Q: What does DFT (PBEsol) give for Sc2GeO4 (Fd-3m) (at 16 GPa)?
A: The calculated bandgap energy is 1.35 eV.

Q: What does r2SCAN meta-GGA give for TiAlO3 (Pnma)?
A: The unit cell dimension a is 5.194 angstrom, the lattice parameter b is 7.101 angstrom, the cell parameter along the c axis is 4.854 angstrom, the mass per unit volume is 4.558 g/cm3, the nearest-neighbor distance averaged over all atoms is 1.913 angstrom and the minimum distance from Ti to its nearest neighbors is 2.041 angstrom.

Task: estimate the r2SCAN meta-GGA result for W2Mo5Co (Pmmm).
Answer: net spin moment 0.29 μB per atom

Task: estimate the r2SCAN meta-GGA result for Hf3Rh2PdAl3 (P-62m) (-1% biaxial strain in the (0001) plane).
Answer: mean density of states in a window of roughly ±0.2 eV centred on EF 0.414 states/eV per atom and average in-plane stress (tensile positive) -1.368 GPa